Simulation summary

According to ωB97M-V//ωB97X-D3(BJ), gaseous FeI2(CO) (name: carbonyldiiodoiron) (remark: not checked against measurements; spin-contaminated) has an adiabatic ionization potential with rearrangement of the cation of 8.96 eV. According to r²SCAN+rVV10//rev-vdW-DF2, BH2OC(CH3)(CHC(CH3)(O))* on Mo(111) (remark: the same calculation in rev-vdW-DF2 missed its lab check) has an adsorption energy E_ads (negative = bound) of -3.48 eV and a formation energy (gas-phase reference states: BH3, H2O, CH4, H2) of 0.77 eV. According to r²SCAN + a Boltzmann size-effect model, Ru2NbAl (Fm-3m) ((110) top surface, current along [1-10], single crystal with fully diffuse surfaces) (remark: not checked against measurements; its bulk resistivity comes from a calculation that missed its lab check; it has a gap in HSE06, so may be no metal) has a resistivity at 295 K for a film thickness of 5 nm of 283 μΩ·cm, a resistivity at 295 K for a film thickness of 10 nm of 180 μΩ·cm and a resistivity at 295 K for a film thickness of 20 nm of 120 μΩ·cm. At the GGA-PBEsol level, a 4-atom Cu cluster on monolayer WSe2 (unreacted with the surface) (remark: the same calculation in r2SCAN+rVV10 missed its lab check) shows an energy of the heaped or upright form less the flat-lying form of 0.00 eV. According to rev-vdW-DF2, the reaction TiNCl* → TiN* + Cl* on N/Ti-terminated TiN(100) (remark: this method missed its lab check) has an Ea from the adsorbed reactant of 1.18 eV. At the GGA-PBEsol level, an As atom occupying a N lattice site (AsN) in w-aluminum nitride (charge state q = 0) shows an As-Al bond length (3 nearest Al atoms) of 2.22 Å, a radial force constant kr between As and each of its 3 nearest Al neighbours of 14.0 eV/Å², a distance between As and its 4th closest Al neighbour of 2.27 Å and an As–Al stretching force constant for the 4th nearest Al atom of 10.8 eV/Å². At the r²SCAN level, a silicon dangling bond with three silicon neighbors after hydrogen addition, close to the interface of HfO2 with Si(001) (0.6 Å into the silicon from its upper (001) interface with HfO2 (interface 1)) (remark: one site in one model; shallow levels aren't counted; a lower structure may be missing) shows a charge state of lowest formation energy over the whole Si band gap of 0.00 e. At the HSE06 on r²SCAN+rVV10 cells level, the amorphous phase of ZnSnO3 (remark: a learned potential made the glass) shows a calculated band gap including tail states of 2.41 eV. According to a collision-limit estimate on r²SCAN-D4//PBE0-D3(BJ), the gas-phase reaction Nb(vinyl)Cl4 → NbCl4 + vinyl (remark: not checked against measurements) has a common logarithm of an upper bound on the high-pressure-limit rate constant in s⁻¹ at 200 °C of -2.6, a common logarithm of an upper bound on the high-pressure-limit rate constant in s⁻¹ at 300 °C of 1.1 and a common logarithm of an upper bound on the high-pressure-limit rate constant in s⁻¹ at 400 °C of 3.7. At the rev-vdW-DF2 level, the reaction cyclo[C(CH2CH3)CH2CH2CHCH]* → EtCpH* + H* on Si-terminated NiSi2(111) (EtCpH: 1-ethylcyclopentadiene) (remark: the barrier may be too low, as DFT didn't follow the whole path) shows a C-H separation at the saddle point for the dissociating bond of 2.02 Å, an imaginary frequency of the transition state (magnitude, rigid slab) of 63 1/cm, a net Bader charge of the adsorbate at the transition state of -0.88 e and a ZPE correction to the forward barrier of -0.17 eV. At the rev-vdW-DF2//r²SCAN+rVV10 level, the reaction H2S(g) → S(surface) + H2(g) on initially clean Ir(111) after adsorption of 11.8 S atoms per nm² (0.76 nm² surface cell) (remark: r2SCAN+rVV10 missed its lab check; a rebuilt layer, which a real surface needn't reach) shows an average reaction energy from zero to this coverage of -1.01 eV. According to r²SCAN+rVV10//rev-vdW-DF2, an adlayer of chd on Rh(111) (1.01 nm² cell, chd: 1,3-cyclohexadiene) (remark: not checked against measurements; the slab's lower magnetic state isn't used) has an E_ads per adsorbate at 1.0 nm⁻² (average, negative = bound) of -2.81 eV, an E_ads per adsorbate at 2.0 nm⁻² (average, negative = bound) of -2.62 eV and an E_ads per adsorbate at 3.0 nm⁻² (average, negative = bound) of -2.53 eV. At the r²SCAN-D4//ωB97X-D3(BJ) level, the reactant complex of the gas-phase abstraction Ir(EtCp)(chd) + CH3 → Ir(cyclo[CH2CHCHCHCHCH])(EtCp) + CH4 (doublet; chd: 1,3-cyclohexadiene) (remark: not checked against measurements) shows a H(298 K) − ΣH(free reactants, 298 K) of -1.8 kJ mol⁻¹. At the r²SCAN+rVV10//rev-vdW-DF2 level, the fragmentation of surface-bound (CH3)3CN into surface-bound CH3C(CH3)N and CH3 on the silicon-terminated (10-11) face of MoSi2 in its hexagonal form (remark: not checked against measurements) shows a ΔE of reaction with adsorbates at infinite separation of -0.41 eV. At the rev-vdW-DF2 level, Ni on Pt's site in free-standing monolayer 1T-PtSe2 shows an equilibrium charge state at midgap of 0.00 e. At the RPBE//r²SCAN+rVV10 level, the etch step *NbOCl2 + *Cl → NbOCl3(g) (the Nb is an adatom, and takes Cl from the terrace) on Nb(110) + 3.3 Cl nm⁻² (terrace) (1.23 nm² surface cell) (remark: not checked against measurements) shows an energy change on desorption of the gaseous product of 2.18 eV and an E_des (from the most stable adsorbed form found) of 2.54 eV.